crystal; space group; method; bulk modulus B [GPa]
LiLaAlSbO6; P312, no. 149; DFT (r2SCAN); 164